formula & case & theory & remark & result \\
\hline
a free-standing (111) film of 10 cation layers cut from monoclinic (P21/c) ZrO2 & bare & one-shot HSE06 on r2SCAN+rVV10 orbitals and geometries & this method missed its lab check; the k-mesh can miss a band edge & ionisation energy from the bulk band edge (mean of both faces) 7.97 eV \\
a free-standing (110) film of 2 cation layers cut from tetragonal (P42/nmc) HfO2 & indexed on a 3.6 × 3.6 × 5.2 Å cell, with 2 × (O replaced by 2 F) on each face per 26 Å² cell & HSE06 on r2SCAN+rVV10 geometries & not checked against measurements; the film left that phase as it relaxed, and what it became depends on the search; the k-mesh can miss a band edge & ionisation potential averaged over the two faces 8.56 eV; electron affinity averaged over both surfaces 2.19 eV; calculated band gap E$_g$ (counting any surface states) 6.37 eV \\